Zn0.25Ni0.75Cr2O4 (Fd-3m, cubic), randomly substituted solid solution
functional: r2SCAN+U
mean sizes of spin moments in atomic spheres (Ni): 1.66 μB
mean sizes of spin moments in atomic spheres (Cr): 2.43 μB

Ni2Ge0.25Fe0.75O4 (Fd-3m), random alloy
functional: r2SCAN+U
mean sizes of spin moments in atomic spheres (Ni): 1.44 μB
mean sizes of spin moments in atomic spheres (Fe): 3.72 μB
mean sizes of spin moments in atomic spheres (O): 0.12 μB

LuNi0.75Fe0.25O3 (Pnma), random alloy
functional: r2SCAN+U
mean sizes of spin moments in atomic spheres (Fe): 3.71 μB
mean sizes of spin moments in atomic spheres (Ni): 1.23 μB

BaMo0.2Sn0.8(PO4)2 (C2/m, monoclinic), randomly substituted solid solution
functional: r2SCAN+U
mean sizes of spin moments in atomic spheres (Mo): 1.11 μB